MnIn2S2Se2 [C2] was studied in r2SCAN, where its lattice constant a equals 8.053 Å, its lattice constant b equals 11.39 Å and its lattice constant c equals 5.703 Å.
Within r2SCAN, Cd incorporated on the Au sublattice (next to 7 Al) in Al6Au3Co [P3m1] (1 in 12) is found to have a lattice constant a of 4.252 Å, a lattice constant c of 10.48 Å, a mean distance from the doped site to its 7 nearest neighbours of 2.724 Å and a change in volume per atom of 0.879 %.
O substituting for N (1-fold site) in LiN3 [R-3m] (1 in 24) was studied in r2SCAN (remark: doubtful: the cell's symmetry or starting geometry may have kept it from a lower structure), where its lattice constant a equals 3.212 Å, its lattice constant c equals 14.33 Å, its mean distance from the doped site to its nearest neighbour equals 1.260 Å and its change in volume per atom equals -1.152 %.
Within r2SCAN, AlAs7Ga6 [Imm2] is found to have a lattice constant a of 4.011 Å, a lattice constant b of 28.05 Å and a lattice constant c of 5.667 Å.
Within r2SCAN, KAgRuF6 [P312] is found to have a lattice constant a of 6.010 Å and a lattice constant c of 5.020 Å.
S incorporated on the Ge sublattice in antifluorite GeMg2 (1 in 16) was studied in r2SCAN, where its lattice constant a equals 6.359 Å, its mean distance from the doped site to its 8 nearest neighbours equals 2.846 Å and its change in volume per atom equals -0.375 %.
Ir4Rh5 [I4/mmm] was studied in r2SCAN, where its lattice constant a equals 8.104 Å and its lattice constant c equals 3.819 Å.
Cl2IK [R-3m] was studied in HSE06, where its lattice constant a equals 5.045 Å and its lattice constant c equals 23.36 Å.
Within r2SCAN+D3(BJ), Al incorporated on the Pt sublattice (site 1 of 2) in Pt4Se10Ti [P-3m1] (1 in 12) is found to have a lattice constant a of 3.691 Å, a lattice constant c of 27.02 Å, a mean distance from the doped site to its 6 nearest neighbours of 2.532 Å and a change in volume per atom of -0.821 %.
Within r2SCAN, Ba incorporated on the K sublattice (site 3 of 3) in K2O3S [P-3m1] (1 in 12) is found to have a lattice constant a of 5.946 Å, a lattice constant c of 6.971 Å, a mean distance from the doped site to its 17 nearest neighbours of 3.338 Å and a change in volume per atom of 0.259 %.
Within r2SCAN, NiAl2 [I4/mmm] is found to have a lattice constant a of 3.998 Å and a lattice constant c of 11.18 Å.
Br incorporated on the N sublattice (site 1 of 2) in NTa2 [P-31m] (1 in 9) was studied in r2SCAN, where its lattice constant a equals 5.398 Å, its lattice constant c equals 4.987 Å, its mean distance from the doped site to its 6 nearest neighbours equals 2.409 Å and its change in volume per atom equals 5.263 %.
Within r2SCAN+rVV10, As incorporated on the S sublattice (next to 3 Mo) in MoS4Ta [P-6m2] (1 in 16) is found to have a lattice constant a of 3.271 Å, a lattice constant c of 12.24 Å, a mean distance from the doped site to its 3 nearest neighbours of 2.539 Å and a change in volume per atom of 0.338 %.
W incorporated on the Ta sublattice in MnTa3 [Pm-3n] (1 in 24) was studied in r2SCAN, where its lattice constant a equals 5.059 Å, its mean distance from the doped site to its 14 nearest neighbours equals 2.925 Å and its change in volume per atom equals -0.465 %.
Within r2SCAN, As incorporated on the P sublattice in P2SSc6Te3 [P-1] (1 in 6) is found to have a lattice constant a of 3.902 Å, a lattice constant b of 8.011 Å, a lattice constant c of 8.911 Å, a mean distance from the doped site to its 6 nearest neighbours of 2.690 Å and a change in volume per atom of 0.535 %.
CuFePt6 [P4/mmm] was studied in PBEsol, where its lattice constant a equals 3.855 Å and its lattice constant c equals 7.663 Å.
N incorporated on the O sublattice (4-fold site) in B6Co4O13 [I-43m] (1 in 26) was studied in r2SCAN (remark: not the ground state), where its lattice constant a equals 7.446 Å, its mean distance from the doped site to its 4 nearest neighbours equals 1.917 Å and its change in volume per atom equals -0.816 %.
Co2Hf5Pt [Fmmm] was studied in r2SCAN, where its lattice constant a equals 9.035 Å, its lattice constant b equals 9.704 Å and its lattice constant c equals 13.11 Å.
Hf substituting for Zr in ZrNb2CN2 [P-3m1] (1 in 4) was studied in r2SCAN, where its lattice constant a equals 3.176 Å, its lattice constant c equals 7.780 Å, its mean distance from the doped site to its 6 nearest neighbours equals 2.221 Å and its change in volume per atom equals -0.234 %.
Within r2SCAN, V substituting for Ta in TaAs [I41md] (1 in 18) is found to have a lattice constant a of 3.430 Å, a lattice constant c of 11.74 Å, a mean distance from the doped site to its 6 nearest neighbours of 2.560 Å and a change in volume per atom of -0.624 %.
Within HSE06, Ge incorporated on the Si sublattice in CaN2Si [I-42d] (1 in 16) is found to have a lattice constant a of 5.228 Å, a lattice constant c of 7.055 Å, a mean distance from the doped site to its 4 nearest neighbours of 1.851 Å and a change in volume per atom of 0.637 %.
CNVZr [R-3m] was studied in r2SCAN, where its lattice constant a equals 3.114 Å and its lattice constant c equals 30.40 Å.
Zn substituting for Mn (next to 6 Al and 6 Mn) in γ2-Mn5Al8 [R3m] (1 in 10) was studied in r2SCAN, where its lattice constant a equals 12.95 Å, its lattice constant c equals 7.832 Å, its mean distance from the doped site to its 12 nearest neighbours equals 2.686 Å and its change in volume per atom equals 2.135 %.
Within HSE06, Br incorporated on the I sublattice in ClI2Li3 [Imm2] (1 in 10) is found to have a lattice constant a of 4.301 Å, a lattice constant b of 12.95 Å, a lattice constant c of 5.988 Å, a mean distance from the doped site to its 4 nearest neighbours of 2.567 Å and a change in volume per atom of -1.787 %.